First-principles data

[HSE06 on r²SCAN geometries] amorphous In-Ga-Zn-O (In:Ga:Zn = 3:1:2), O atom (bonded to 3 In and 1 Ga; 3.64 Å from the defect) at an O vacancy (charge 0; the missing O was bonded to 2 In and 1 Ga; nearest metals In at 1.5 Å, In at 1.6 Å, Ga at 2.9 Å, Ga at 3.1 Å and In at 3.4 Å) (remark: such values missed their lab check; a learned potential made the glass; it may ionize in a larger cell; includes a lasting rearrangement of the glass): quadrupole coupling C_Q of ¹⁷O = 2.58 MHz